First-principles data

HSE06 on r2SCAN geometries gives a Zn atom (bonded to 5 O; to 4 O without the defect; 2.40 Å from the defect) at interstitial H (charge -1; as a hydroxyl; nearest metals Zn at 2.4 Å, Zn at 2.5 Å, In at 2.6 Å, Zn at 3.0 Å and Ga at 3.4 Å) in a-InGaZnO₄ (remark: such values missed their lab check; a learned potential made the glass; metals trap two of the electrons, and in HSE06 such forms are almost never as stable as charge +1) a ⁶⁷Zn quadrupole coupling C_Q (eQV_zz/h) of 23.6 MHz.